DFT results

Fe3 Y1 (R-3m); LDA; lattice constant a 4.893 Å; lattice constant c 23.580 Å [experimental value: a = 5.133, c = 24.6 Å (PuNi3 type)]